an Mo atom inserted into amorphous Al2O3 (charge state 0, averaged over the lowest-energy site in each cell) was studied in r2SCAN meta-GGA (remark: a learned potential made the glass), where its Bader partial charge of molybdenum equals 0.58 e.
Within r2SCAN ΔSCF on HSE06 geometries, an O atom (bonded to 1 Al at 1.78 Å and 2 Ga at 1.85 to 2.26 Å; 2.3 Å from the defect's centre; 0.2 Å into the amorphous Al2O3 from the interface) at a Ga dangling bond (backed by two As and one O) (charge -1; 0.2 Å into the GaAs from the interface) in a stack of Al2O3 on Ga-terminated GaAs(001) (remark: atoms' shifts narrowly missed their lab check; one small model of the interface; includes a wider rearrangement of the stack) is found to have a XPS binding-energy shift of O 1s from the same atom's defect-free value of -0.92 eV.
An O atom (neighbours Ga at 1.85 Å (which has 4 O), In at 2.15 Å (5 O), In at 2.28 Å (6 O)) in amorphous 3:2:1 indium-gallium-zinc oxide (undefected host, quenched structure no. 6) was studied in r2SCAN ΔSCF (remark: not checked against measurements; a learned potential made the glass), where its XPS chemical shift ΔEb of the O 1s level relative to its mean in the defect-free film equals 0.01 eV.
Within ωB97M-V/SMD//B3LYP-D4 with no outer waters, [Rh(NH3)6]³⁺ in aqueous solution (oct., spin mult. 1) is found to have an energy of the highest occupied molecular orbital of -11.153 eV, a LUMO eigenvalue (state may have diffuse character) of 0.495 eV, a continuum-model energy of solvation of -1803.1 kJ/mol and a dipole moment μ about the centre of mass of 0.01 D.
Within r2SCAN+rVV10, perovskite BaZrO3 containing 1 Ba vacancy and 2 interstitial H per 8 formula units (lowest-energy atomic arrangement found, Pmm2 after optimization at zero stress) (remark: not checked against measurements) is found to have an average distance from Ba to its bonded neighbors of 2.912 Å, a min. Ba bond length of 2.768 Å, an ECoN(Ba) of 11.0, a largest Ba displacement magnitude u_max from ideal positions of 0.18 Å, an average distance from Zr to its bonded neighbors of 2.100 Å and a min. Zr bond length of 2.041 Å.
Within r2SCAN meta-GGA, a complex of Pt on a lattice site and S on a lattice site in elemental silicon (total magnetic moment 0 μB for q = +2 and 1 μB for q = +1) (remark: the carrier changes its orbital on the way; such barriers missed their lab check, and real ones can be far lower) is found to have a classical h⁺ capture barrier (CCD curve crossing, q_initial = +1) of 0.00 eV and a Marcus-theory energy barrier to hole capture, initial charge +1 of 0.00 eV.
(100) cleavage through a layer of substitutional Al on Fe sites in elemental iron [Im-3m] (aluminum sheet concentration 3.22/nm², equivalent to 1 in every 4 primitive planar cells, neutral supercell, split at an interlayer distance of 1.39 Å) was studied in GGA-PBEsol (remark: this method missed its lab check), where its change in relaxed cleavage energy per aluminum atom (energy of segregation from the crystal to the cleaved surface, negative means embrittlement) equals -1.00 eV and its relative change in relaxed cleavage energy compared with the pristine crystal equals -8.3 %.
Within LAK on r2SCAN geometries, cubic ZnS (F-43m) with Cl/(Cl+S) = 6.25% (1.6×10²¹ cm⁻³) (neutral dopants on a regular lattice, r2SCAN cell of the dopant-free crystal, SOC off) (remark: not checked against measurements; the mass is rough, as the band is strongly mixed) is found to have a ratio of doped to pristine band group velocity at the Fermi level, with supercell folding corrected for of 1.02.
Within rev-vdW-DF2, the reaction Co(tmeda)Cl2(g) + H2O2(g) → Co(s) + tmeda(g) + O2(g) + 2 HCl(g) (tmeda: tetramethylethylenediamine) (remark: this method missed its lab check, putting depositions too far uphill) is found to have a ΔEel for the reaction of 2.01 eV, a Gibbs free energy of reaction at 200 °C and 1 bar partial pressure of each gas of 0.43 eV, a Gibbs free energy of reaction at 300 °C and 1 bar partial pressure of each gas of 0.16 eV and a Gibbs free energy of reaction at 400 °C and 1 bar partial pressure of each gas of -0.10 eV.
layered hexagonal (held flat) GaN with In on 8.33% of the cation sites (clamped to the wurtzite phase's (0001) plane at +2% biaxial strain, one quasi-random Ga44In4N48 cell) was studied in HSE06 on r2SCAN+rVV10 geometries (remark: not checked against measurements), where its total energy relative to the wurtzite-structure film equals 476.3 meV per formula unit.
Within ωB97M-V//ωB97X-D3(BJ), the product complex of the gas-phase silylation ZrF4 + SiH2Cl2 → Zr(SiHCl2)F3 + HF (singlet) (remark: not checked against measurements) is found to have a H(298 K) − ΣH(free reactants, 298 K) of 160.2 kJ/mol.
Within DD-r2SCAN, Ge on Y's site in cubic Y2O3 [Ia-3] (on the Y site with 6 O neighbours at a mean 2.28 Å, net spin 0 μB at charge +1 and 1 μB at charge 0) (remark: one charge is never the lowest (negative U); such values missed their lab check) is found to have an E(q = +1, Req of q = 0) − E(q = +1, Req of q = +1) of 2.72 eV.
Within LAK on r2SCAN geometries, an O atom (bonded to 2 In and 2 Zn; 3.89 Å from the defect) at an O vacancy holding two H (charge +2; as one H on metal and a hydroxyl; the missing O was bonded to 3 In and 1 Zn; nearest metals Zn at 1.7 Å, In at 2.0 Å, In at 2.6 Å, In at 3.0 Å and In at 3.6 Å) in amorphous In-Zn oxide (In:Zn = 1:3) (remark: such values missed their lab check; a learned potential made the glass) is found to have a ¹⁷O QCC (C_Q) of 1.75 MHz.
ZrN(100) + 2.4 F/nm² (adsorbed on the bare surface) (surface unit cell of 0.84 nm²) was studied in r2SCAN+rVV10, where its nbb,broken per simulation cell equals 0.
Within r2SCAN+rVV10, TiN(111) with a full layer of F in place of the next N layer, with adsorbed O2 (molecular adsorbate, areal density 1.08 nm⁻²) (remark: an idealized termination; a bond of the surface opens) is found to have a deformation energy of the substrate of 2.65 eV, an adsorbate strain energy (distortion/interaction analysis) of 1.32 eV, an interaction energy between the distorted adsorbate and distorted surface of -6.44 eV, a non-local dispersion part of the adsorption energy of -0.25 eV, an adsorption ΔZPE of 0.07 eV and an ω_max of the adsorbate (harmonic) of 925 1/cm.
Within r2SCAN+rVV10, the band of the Ge-O stretch of O bonded to Ge and Hf (mixed with the Hf-O stretch of O bonded to Ge and Hf; one mode per cell) at the reacting site after the step Ge-O-H* + HfCl4 → Ge-O-HfCl3* + HCl (earlier: GeCl4 binds at O-H and loses Cl as HCl, then H2O replaces the grafted group's Cl with OH, releasing HCl (three times)) on (101) surface of α-cristobalite SiO2 with 4.9 Q³ silanols/nm² (1.6 nm² supercell) (remark: the product may have lower forms) is found to have a bond length averaged over the stretching bonds of 1.746 Å, a Cartesian harmonic force constant k coupling the two atoms along their bond of 21.6 eV/Å² and a relative contribution of the named vibration to the band of 48 %.
Within r2SCAN meta-GGA, an H atom (neighbours In at 1.86 Å (which has 5 O), In at 1.93 Å (5 O); nearest O at 2.47 and 2.51 Å) at an O vacancy with one H 3.3 Å away (charge 0; as H on metal; the missing O was bonded to 3 In; the metals nearest to the vacant site are In at 1.6 Å, In at 2.1 Å, In at 2.4 Å, In at 3.1 Å and In at 3.8 Å) in In2O3 with an amorphous structure (remark: not checked against measurements; a learned potential made the glass; this form is never the stable one in HSE06) is found to have a ¹H isotropic hyperfine parameter a of 12.6 MHz, a ¹H HFCC (smallest-magnitude principal component) of 11.6 MHz, a principal hyperfine parameter Aii of ¹H (second largest in magnitude) of 11.9 MHz and a ¹H hyperfine interaction along the principal axis of strongest coupling of 14.2 MHz.
Within r2SCAN meta-GGA, a Ga atom (neighbours O at 1.79, 1.85 and 1.87 Å; H at 1.64 Å; nearest metal Zn at 3.01 Å; 1.64 Å from the defect) at an O vacancy holding one H (charge 0; as H on metal; the missing O was bonded to 2 Ga and 1 Zn; nearest metals Ga at 1.7 Å, Ga at 1.9 Å, Zn at 2.3 Å, Zn at 3.0 Å and Zn at 3.3 Å) in amorphous Ga-Zn mixed oxide with a molar Ga-to-Zn ratio of 1:1 (remark: a learned potential made the glass; it may ionize in a larger cell; this form is never the stable one in HSE06) is found to have a s-orbital spin population in the atom's PAW sphere of 0.033 electrons, a p-orbital spin population in the atom's PAW sphere of 0.046 electrons and a d spin density integrated over the atom's PAW sphere of 0.005 electrons.
Within HSE06 ΔSCF on r2SCAN+rVV10 geometries, an O atom (bonded to H and O; donating an H bond to O) of intact adsorbed H2O2 on hydroxylated anatase TiO2(001), with 4.7 terminal OH per nm² (coverage 0.78 per nm²) (remark: not checked against measurements; the real surface's full reconstruction is left out; less sure, as electrons probably drifted into a level that the hole pulls down) is found to have an O 1s binding energy shift relative to the O atom bonded to H and O in gas-phase H2O2 of -1.32 eV.
Within HSE06-D3(BJ) on r2SCAN+rVV10 geometries, one C atom on suspended monolayer hexagonal BN with a hexavacancy of one ring (remark: barely checked against measurements) is found to have an energy released on binding the free atom at its most stable site of 6.32 eV and an energy relative to an adatom on the pristine sheet, at its deepest site of -5.32 eV.
Within HSE06 hybrid DFT, a C atom (bonded to 1 N at 1.58 Å and 3 Si at 1.90 to 2.04 Å; bonded to the added N; 1.3 Å into the 4H-SiC from the interface at the Si face (0001) of 4H-SiC) at a Si dangling bond (backed by three C) with N in place of the Si (charge 0; 1.1 Å into the 4H-SiC from the interface at the Si face (0001) of 4H-SiC) in a stack of SiO2 on the polar faces of 4H-SiC (remark: one small model of the interface) is found to have a q_IAO(C) in the ground state of -0.62 e.
the reaction Hacac* → acac* + H* on Al/Cu-terminated η2-CuAl(001) (axes b < c < a) (Hacac: acetylacetone (enol), acac: acetylacetonate) was studied in rev-vdW-DF2 (remark: not checked against measurements), where its reaction energy with each species adsorbed separately equals -0.18 eV.
Within LAK on r2SCAN geometries, an O atom (bonded to 2 In and 1 Zn; 2.79 Å from the defect) at an O vacancy (charge +2; the missing O was bonded to 1 In and 2 Ga; nearest metals Ga at 1.8 Å, In at 2.4 Å, Ga at 2.7 Å, Ga at 3.2 Å and In at 3.6 Å) in amorphous In-Ga-Zn oxide (In:Ga:Zn = 1:1:2) (remark: such values missed their lab check; a learned potential made the glass) is found to have a ¹⁷O QCC (C_Q) of 3.92 MHz.
Within HSE06 on r2SCAN+rVV10 geometries, wurtzite GaN alloyed with Li and P at 4.17% and 4.17% of the cation sites, respectively (fully relaxed, one Ga44Li2P2N48 SQS, lowest unconstrained polarization switching pathway found for 48 f.u.) (remark: not checked against measurements) is found to have a ΔEsw (switching barrier) of 107.3 meV per formula unit.